Simulation summary

Q: What does RPBE give for S diffusion along the Σ5 (210)[001] symmetric tilt grain boundary in fcc Ag (remark: the same calculation in r2SCAN missed its lab check; may depend on the cell's width)?
A: The activation energy for diffusion along [001] (including any defect formation energy) is 0.49 eV, the activation energy in the easiest direction minus the bulk value is -0.47 eV and the lowest grain-boundary diffusion activation energy relative to bulk, including the segregation energy is -0.98 eV.

Task: estimate the rev-vdW-DF2 result for a 2-atom Ir cluster on monolayer WSe2 (unreacted with the surface) (remark: the same calculation in r2SCAN+rVV10 missed its lab check; rests on an intact structure that is metastable against reacting with the surface; its magnetic state differs between methods; the flat form isn't level).
Answer: energy of the heaped or upright form less the flat-lying form -0.17 eV

Q: What does transition-state theory on HSE06-D3(BJ)//r2SCAN+rVV10 give for C6H6 adsorbed on amorphous SiO$_{2}$ with 4.1×10¹⁴ OH/cm² (1.45 nm² cell) (remark: not checked against measurements; one patch of a glass that a learned potential made; the slab has a lower form)?
A: The Arrhenius activation energy E$_{a}$,des for desorption of the intact molecule, T = 250 °C is 0.67 eV, the 150 °C rate constant for desorption as the intact molecule, as log10(k/s⁻¹) is 7.1, the 250 °C rate constant for desorption as the intact molecule, as log10(k/s⁻¹) is 8.6, the 350 °C rate constant for desorption as the intact molecule, as log10(k/s⁻¹) is 9.7 and the 450 °C rate constant for desorption as the intact molecule, as log10(k/s⁻¹) is 10.4.

Task: estimate the rev-vdW-DF2 result for dissociation of adsorbed MoOI$_{2}$ into MoI$_{2}$* and O* on Si-terminated t-MoSi$_{2}$(112) (tetragonal) (remark: this method puts whole depositions too far uphill).
Answer: reaction energy with each species adsorbed separately -0.59 eV

Task: estimate the RPBE//rev-vdW-DF2 result for an acetylacetonate adlayer on the Al/Co-terminated CoAl(110) slab (1.6 nm² cell, acac: acetylacetonate) (remark: not checked against measurements; the surface itself rearranges).
Answer: average formation energy per adsorbate at a coverage of 3.8 nm⁻², relative to gas-phase CH$_{4}$, H$_{2}$O and H$_{2}$ 6.98 eV

Task: estimate the LAK ΔSCF on r2SCAN geometries result for an Al atom (bonded to 3 O at 1.76 to 1.81 Å and 1 N at 1.87 Å; bonded to the added N; 3.1 Å into the amorphous Al2O3 from the electrode's outer plane) at interstitial N (1.3 Å outside the electrode's outer plane) in a stack of Mo(110)–amorphous Al$_{2}$O$_{3}$–Mo(110) junction with O added at an areal density of 6.2 nm⁻² (remark: atoms' shifts narrowly missed their lab check; one small model of the interface; the stack has a lower, rebuilt form; includes a wider rearrangement of the stack; the shift's zero is unsure by a few tenths of an eV; the frozen core made Al's shifts 12% off in test molecules).
Answer: E$_{B}$(Al 2p) − ⟨E$_{B}$⟩(Al 2p in defect-free amorphous Al$_{2}$O$_{3}$, 3–5.5 Å from the metal) -1.13 eV

Q: What does scalar-relativistic LDA give for a free pair of neutral sulfur and cadmium atoms (lowest electronic state found, relative to the separate atoms) (remark: not checked against measurements)?
A: The two-body interaction energy at 0.25 Å separation is 8173.9 eV, the two-body interaction energy at 0.3 Å separation is 5442.3 eV, the two-body interaction energy at 0.35 Å separation is 3764.1 eV, the two-body interaction energy at 0.4 Å separation is 2633.6 eV, the two-body interaction energy at 0.45 Å separation is 1892.0 eV and the two-body interaction energy at 0.5 Å separation is 1396.1 eV.

Task: estimate the r2SCAN+rVV10 result for NF3 adsorbed on Ge(100)-(2×1), with one H on each dimer atom (coverage 0.78 per nm², intact) (remark: at best metastable, as a reacted form is lower in r2SCAN+rVV10).
Answer: q$_{ads}$ (Bader, net) -0.04 e and adsorption-induced vacuum level shift -0.03 eV

Task: estimate the ωB97M-V//ωB97X-D3(BJ) result for the gas-phase dissociation Hf(MeCp) → Hf + MeCp (remark: not checked against measurements; an atom's spin-orbit lowering may be too small).
Answer: energy required to break the bond at T = 0 K 4.14 eV

Task: estimate the PW6B95-D3(BJ)//ωB97X-D3(BJ) result for the bimolecular gas-phase exchange In(CH$_{3}$)$_{3}$ + SiH$_{2}$Cl$_{2}$ → InH(CH$_{3}$)$_{2}$ + SiHCl$_{2}$CH$_{3}$ (remark: not checked against measurements).
Answer: enthalpy of activation at 298 K (singlet pathway, from separated reactants) 68.2 kJ/mol

Q: What does r2SCAN+rVV10 with HSE06 band edges give for As on Cd's site in wurtzite CdSe (space group P63mc) (remark: a charge may not be stable; a further charge may be stable)?
A: The highest stable charge state is 2 e.

Q: What does rev-vdW-DF2 give for the reaction CH3NCHCH* → CH3NCHC* + H* on Co/Si-terminated CoSi(100) (remark: not checked against measurements)?
A: The reaction energy with each species adsorbed separately is -0.07 eV.

Task: estimate the rev-vdW-DF2//r2SCAN+rVV10 result for the reaction [C5H7O2]* + HfCp(NMe2)3 → NMe2* + [C5H7O2]Hf(C5H5)(NMe2)2* (HfCp(NMe2)3 = (cyclopentadienyl)tris(dimethylamido)hafnium) at a full inhibitor layer of acetylacetone (enol) (bound by Hacac → C5H7O2* + ½ H2; 2.7 per nm²) on W (110), bare (1.48 nm² cell) (remark: not checked against measurements; from a constrained structure, not a true saddle).
Answer: ΔE‡ relative to the separated reactants 4.07 eV and activation barrier relative to the adsorbed state 4.75 eV

Q: What does ωB97M-V//PBE0-D3(BJ) give for the gas-phase reaction ZrEtCl3 → ZrHCl3 + C2H4 (remark: not checked against measurements; the saddle lies below the separated products)?
A: The enthalpy of activation, ΔH‡, at T = 298 K for one step is 117.4 kJ/mol, the ΔG^‡ for one step at 298 K, 1 bar is 123 kJ/mol, the ΔG^‡ for one step at 500 K, 1 bar is 126 kJ/mol and the ΔG^‡ for one step at 700 K, 1 bar is 129 kJ/mol.

Q: What does HSE06 give for the Ru interstitial in ZB GaAs (in its lowest form at each charge)?
A: The lowest eigenvalue of the elastic dipole tensor in charge state +1, with the Fermi level at the VBM (positive for lattice expansion) is 1.1 eV, the intermediate principal value of the force dipole tensor (elastic dipole, positive for dilation of the crystal) in the +1 charge state, E$_{F}$ at the valence band top is 1.1 eV and the maximum principal elastic dipole, charge +1, E$_{F}$ − E$_{VBM}$ = 0 (positive for expansion) is 6.8 eV.

Task: estimate the rev-vdW-DF2 result for SiF$_{3}$N(CH$_{3}$)$_{2}$ adsorbed at the (011) face of PtSi with Si termination (axis convention b < a < c).
Answer: zero-point energy change on adsorption (ΔZPE) 0.05 eV, total net Bader charge summed over the adsorbate atoms -0.03 e, adsorbate-induced work function change, one adsorbate per 1.58 nm² -0.76 eV and highest harmonic wavenumber of the adsorbate 3038 cm^-1